{"compound": "bare Si0.5Ge0.5(001)-2×1 surface, epitaxially strained to silicon (−2.0%)", "system": "reaction Si2H6(g) → Si2H5* + H* (dissociative adsorption; Si2H5 goes to the Ge atom and H to the Si atom) at the two atoms of one dimer (bare Si and bare Ge), A = 2.36 nm² per surface cell", "method": "rev-vdW-DF2//r2SCAN+rVV10", "remark": "r2SCAN+rVV10 missed its lab check on barriers; one random arrangement of the alloy", "ΔE‡ (from the adsorbed state) [eV]": 0.33, "ΔETS with reactants at infinite separation as reference [eV]": -0.23, "barrier for the reverse reaction [eV]": 1.58, "overall energy barrier (largest rise from any state to a later one) [eV]": 0.33}
{"compound": "Ni3Al", "space_group": "Pm-3m", "system": "P trapped at a vacancy of Al, P next to 12 Ni, including the vacancy's formation, P taken from PH3 with release of H2, removed Al referred to the pure element", "method": "r²SCAN", "remark": "not checked against measurements; run without spin, though r2SCAN would give the crystal moments", "heat of solution without zero-point correction [eV]": 0.54, "solution energy E_sol including zero-point energy [eV]": 0.33}
{"compound": "amorphous mixed oxide of indium, gallium and zinc in the atomic proportions 1:1:4", "system": "Ga atom (bonded to 4 O; 2.94 Å from the defect) at an O vacancy (charge +2; the missing O was bonded to 1 In, 1 Ga and 2 Zn; nearest metals Zn at 2.1 Å, Zn at 2.3 Å, Ga at 2.3 Å, In at 2.6 Å and Ga at 2.9 Å)", "method": "HSE06 on r2SCAN geometries", "remark": "such values missed their lab check; a learned potential made the glass", "NQCC C_Q for Ga-71 [MHz]": -13.1}
{"compound": "β-Si3N4", "space_group": "P6_3/m", "system": "vanadium dopant on a Si site, charge -2, spin 3/2, about Cs symmetry, nucleus: Si with 4 N at 1.64 to 1.75 Å, 3.14 Å from the atom with the most spin", "method": "r2SCAN on HSE06 geometries", "Voronoi atomic spin population ρ [electrons]": 0.021}